| compound | symmetry | theory | remark | result |
|---|---|---|---|---|
| Cs2PdBr3Cl | Amm2, No. 38 | DFT (r2SCAN) | - | bandgap (r2SCAN, SOC not included) 1.70 eV |
| BaRhAgSb2 | P4/nmm, No. 129 | r²SCAN+rVV10 | - | imaginary part of the dielectric constant due to interband transitions at 0.5 eV 35; imaginary part of the dielectric constant due to interband transitions at 0.75 eV 30; imaginary part of the dielectric constant due to interband transitions at 1 eV 21; imaginary part of the dielectric constant due to interband transitions at 1.25 eV 13; imaginary part of the dielectric constant due to interband transitions at 1.5 eV 11; imaginary part of the dielectric constant due to interband transitions at 2 eV 7.5 |
| Ti3AlB4 | Pmmm, No. 47 | DFT (r2SCAN) | - | avg. Bader vol. (Ti) 9.3 Å3; avg. Bader vol. (Al) 13.6 Å3; avg. Bader vol. (B) 10.2 Å3 |
| Zr2Mo3Si4 | P21/c, No. 14 | DFT (r2SCAN) | - | unscreened Drude plasma frequency ħω_p 2.88 eV; minimum unscreened ħω_p over polarizations 2.73 eV; lowest bulk plasmon energy 20.06 eV; plasmonic FOM (−Re ε/Im ε) at 633 nm 0.05; fraction of incident sunlight absorbed by an opaque specimen 43 %; visible light transmission (VLT) through a 10 nm film 26 % |
| Ni5Si2 | Cccm, No. 66 | DFT (r2SCAN) | - | unscreened plasma frequency 2.99 eV; √⟨v_F²⟩ 2.70 ×10⁵ m/s; product of electrical resistivity ρ and carrier mean free path λ 16.2 ×10⁻¹⁶ Ω m²; minimum plasma frequency 2.34 eV; maximum plasma energy ħω_p 3.32 eV; resistivity scaling figure of merit ρλ for the best axis 13.1 ×10⁻¹⁶ Ω m² |
| La4GeTe2Se | P2/m, No. 10 | r²SCAN+rVV10 | - | optical dielectric constant (real part, 633 nm) 4.5; imaginary permittivity ε″ at 633 nm 6.1 |
| Ca2Rh2Ga3Sn | Cm | DFT (r2SCAN) | metallic, and in good metals electrons carry most of the heat | bulk/shear modulus ratio 1.99; longitudinal sound velocity 4.15 km s⁻¹; transverse sound velocity 2.28 km s⁻¹; Debye velocity 2.54 km s⁻¹; θ_D 279 K; minimum lattice contribution to the thermal conductivity 0.66 W/(m·K) |
| Cs3K2AgSb2 | R-3m, No. 166 | r²SCAN+rVV10 | - | closest Ag–Sb contact distance 2.68 Å; closest K–Sb contact distance 3.59 Å; closest Cs–Ag contact distance 3.68 Å; closest Cs–K contact distance 3.84 Å |
| HfPd6Ge | Cmmm | DFT (r2SCAN) | - | 11 component of the elastic stiffness tensor in Voigt notation 226 GPa; 12 component of the elastic stiffness tensor in Voigt notation 161 GPa; 13 component of the elastic stiffness tensor in Voigt notation 175 GPa; 22 component of the elastic stiffness tensor in Voigt notation 236 GPa; 23 component of the elastic stiffness tensor in Voigt notation 115 GPa; 33 component of the elastic stiffness tensor in Voigt notation 249 GPa |
| Na2InAsTe4 | P2/m, No. 10 | r²SCAN+rVV10 | - | ⟨q_Bader⟩(Na) 0.84 e; ⟨q_Bader⟩(In) 0.97 e; ⟨q_Bader⟩(As) 0.34 e; ⟨q_Bader⟩(Te) -0.75 e |
| V4CrGa | C2/m, No. 12 | DFT (r2SCAN) | - | 44 component of the elastic stiffness tensor in Voigt notation 61.0 GPa; 55 component of the elastic stiffness tensor in Voigt notation 86.9 GPa; 66 component of the elastic stiffness tensor in Voigt notation 94.3 GPa; 15 component of the elastic stiffness tensor in Voigt notation -9.5 GPa; 25 component of the elastic stiffness tensor in Voigt notation -6.0 GPa; 35 component of the elastic stiffness tensor in Voigt notation 0.4 GPa |
| Y2AgF7 | R-3m, No. 166 | DFT (r2SCAN) | - | electron DOS effective mass 0.92 m0; effective DOS N_c (T = 300 K) 2.2e+19 per cm³; energy of the next conduction band above the lowest one 2.14 eV; hole effective mass 11 m0; m_dh* 15 m0; effective density of states in the valence band at 300 K 1.5e+21 per cm³ |
| SrYb(CN2)Br2 | Cm, No. 8 | r²SCAN shifted to the HSE06 gap with spin–orbit coupling | - | static index of refraction (electronic only) 1.91; ion-clamped dielectric constant 3.64; real part of the complex refractive index at 589 nm 2.00; Δn(λ → ∞) 0.221; birefringence value (Δn) at λ = 589 nm 0.246; direct optical absorption onset E_onset at 1 μm⁻¹ 2.71 eV |
| Co2MnTe6 | C2/m, No. 12 | r²SCAN+rVV10 | - | volume dependence of the magnetic moment, ∂ln m/∂ln V 0.45; bulk modulus 37.7 GPa |
| Cs2YScTe4 | P2/m, No. 10 | hybrid DFT (HSE06) | - | calculated E_g^dir 1.71 eV; calculated SOC-corrected band gap 1.40 eV; calculated SOC-corrected minimum direct gap 1.40 eV |
| LaPdAuAl2 | P4/nmm | DFT (r2SCAN) | - | imaginary part of the dielectric constant due to interband transitions at 3 eV 6.5; imaginary part of the dielectric constant due to interband transitions at 5 eV 6.8 |